Calculated properties

Crystal	System	Functional	Remark	Result
CF2 on bare (11-20)-oriented 4H-SiC	not dissociated, surface concentration 0.93E14 cm-2	r²SCAN+rVV10	at best metastable, as a reacted form is lower in r2SCAN+rVV10	substrate deformation energy E_def,sub 1.11 eV; ΔE_def of the adsorbate 0.21 eV; adsorbate-surface interaction energy E_int at the adsorbed geometry -4.45 eV; nonlocal correlation contribution to the adsorption energy (dispersion) -0.21 eV; adsorption-induced change in zero-point energy 0.10 eV; largest harmonic wavenumber of the adsorbed species 1060 cm⁻¹
the second transition state in the aqueous cleavage of the Si-Si bond of SiF3-Si(SiH3)2GeH3 (a cluster model of SiGe) by water	3 further explicit waters, in pure water, associative path; at this point: Si-Si breaks and 2 H transfers	ωB97M-V/SMD//B3LYP-D4	-	Si-Si Wiberg bond order (bond to the leaving group) 0.16; IAO partial charge of the central Si 2.07 e; net atomic charge of the leaving Si from IAO population analysis -0.48 e